HSE06 predicts that Sc4InSnC2 in P-6m2 has a calculated VBM–CBM gap of 0.00 eV.
HSE06 gives orthorhombic IrAlO$_{4}$ in Pmmm (Pmmm order with 50% unlike pairs) (remark: doubtful) a total magnetic moment per atom of 0.03 μB/atom.
PBEsol predicts that FeNi9Zn2 in P4/mmm (at 2.5 GPa) has a volume of 10.6 Å^3/atom.
HSE06 predicts that indium β-alumina (InAl$_{11}$O$_{17}$) (+2% biaxial strain in the (10-10) plane, other dimensions held) has a calculated VBM–CBM gap of 4.78 eV.
LDA gives FeSi-type RuGe (+0.75% uniaxial strain along [001]) a volume of 14.0 Å^3/atom.
HSEsol gives tetragonal Lu$_{2}$SbO$_{2}$ in I4/mmm a volume of 18.1 Å^3/atom.
LDA gives orthorhombic MnCo$_{2}$B$_{4}$ in Immm (spins up-down-up-down) a largest single-site spin moment (m$_{max}$) of 1.230 μB and a relative total energy (ferromagnetic start = 0) of 12.61 meV per Mn atom.
SCAN+rVV10 gives trigonal Ga$_{6}$NP$_{5}$ in P3m1 (+1% biaxial strain in the (0001) plane, other dimensions held) a strain energy E$_{s}$ of 3.115 meV per atom and a mean in-plane stress σ$_{∥}$ (positive = tensile) of 2.111 GPa.
HSEsol gives ScRh4In3 in R-3m (+4.5% shear strain between [1-100] and [0001]) a calculated VBM–CBM gap of 0.00 eV.
PBEsol predicts that rutile GeO$_{2}$ (+1% uniaxial strain along [100]) has a lattice parameter c of 2.882 Å, a ρ$_{calc}$ of 6.123 g/cm³, an average distance from each atom to its closest neighbor of 1.885 Å, a minimum first-shell distance around O of 1.885 Å, a longest O–neighbour distance in the first coordination sphere of 1.923 Å and an average strain perpendicular to the loading direction of -0.326 %. In experiments on unstrained GeO2 (rutile, P42/mnm), a = 4.403, c = 2.865 Å and the density is 6.26 g/cm³ (X-ray).
r2SCAN predicts that monoclinic CoAl$_{2}$Si$_{2}$ in C2/m has a formation energy of -0.22 eV atom⁻¹.
SCAN+rVV10 predicts that tetragonal AgCuBi in I4/mmm (+2.4% uniaxial strain along [100]) has a density of states within about 0.2 eV of the Fermi energy of 0.428 states/eV per atom, a strain energy E$_{s}$ of 2.431 meV per atom and a uniaxial stress σ (positive in tension) of 1.649 GPa.